DFT (PBE) gives tetragonal Ti2CaSrO6 (I-42m) (-4.5% biaxial strain in the (001) plane, other dimensions held) (remark: doubtful) an electron effective mass of 0.91 electron masses.